DFT results

## amorphous HfO2 with 6.7 OH per nm², reaction HfCl4 → HfCl3* + Cl* at a full inhibitor layer of FC6H4NH2 (bound by FC6H4NH2 + OH* → C6H5NF* + H2O; 3.3 per nm²), less one molecule per cell,, 1.19 nm² cell, gas at 10 Pa
transition-state theory on HSE06-D3(BJ)//r²SCAN+rVV10 results
remark: not checked against measurements; one patch of a glass that a learned potential made; with estimated vibrations
log10 of the rate constant of the reaction from the adsorbed state in s⁻¹ (250 °C): 0.8

## methylated a-SiO2 slab modeling SiOCH, bearing 2.8 Si-CH3 groups and 1.4 OH groups per nm², reaction O-H* + SiH(NMe2)3 → O-SiH(NMe2)2* + HNMe2 (SiH(NMe2)3 = tris(dimethylamino)silane) at a full inhibitor layer of (dimethylamino)trimethylsilane (bound by SiMe3(NMe2) + H* → SiC3H9* + C2H7N; 0.7 per nm²), 1.45 nm² surface unit cell
r²SCAN+rVV10 results
remark: one patch of a glass that a learned potential made; the slab may have a lower form
Bader charge of the reacting O atom at the transition state: -1.59 e
Bader charge of the reacting H atom at the transition state: 0.45 e
Bader charge of the reacting Si atom at the transition state: 3.08 e
Bader charge of the reacting N atom at the transition state: -1.31 e

## bare TiN(100) slab, Mo(CO)6 adsorbed on a full inhibitor layer of 1,2,4-triazole (bound by triazole → C2H2N3* + ½ H2; 5.6 per nm²), less one molecule per cell,, supercell area 1.78 nm², p_gas = 10 Pa
transition-state theory on r²SCAN+rVV10 results
remark: not checked against measurements; with estimated vibrations
log10 of the equilibrium fractional coverage by the intact molecule, ignoring reactions (250 °C): -4.2

## bare W(110), WF6 adsorbed on a full inhibitor layer of bis(dimethylamino)dimethylsilane (bound by SiMe2(NMe2)2 → SiC4H12N* + C2H6N*; 1.3 per nm²), less one molecule per cell,, 1.48 nm² cell, gas at 10 Pa
transition-state theory on r²SCAN+rVV10 results
remark: not checked against measurements; with estimated vibrations
log10 of the equilibrium fractional coverage by the intact molecule, ignoring reactions (400 °C): 0.0

## pristine Ru(0001), reaction Ru(EtCp)2 → C14H17Ru* + H* (by C-H scission; Ru(EtCp)2 = bis(ethylcyclopentadienyl)ruthenium) at a full inhibitor layer of pinacolborane (bound by HBpin → BC6H12O2* + ½ H2; 2.5 per nm²), less one molecule per cell,, 1.57 nm² surface unit cell
r²SCAN+rVV10 results
remark: an unconfirmed saddle
reacting C-H distance at the transition state: 1.42 Å
reacting H-Ru distance at the transition state: 1.67 Å
reacting C-Ru distance at the transition state: 2.09 Å

## pristine Cu(111), reaction [C6H6N]* + Ru(EtCp)(NC4H4) → EtCp* + [C6H6N]Ru(NC4H4) (Ru(EtCp)(NC4H4) = (ethylcyclopentadienyl)(pyrrolyl)ruthenium) at a full inhibitor layer of aniline (bound by aniline → C6H6N* + ½ H2; 5.4 per nm²), 1.48 nm² surface unit cell
rev-vdW-DF2//r²SCAN+rVV10 results
remark: not checked against measurements; a surface atom is drawn up, over an unknown barrier
reaction energy (from the separated reactants to the separated products): 4.09 eV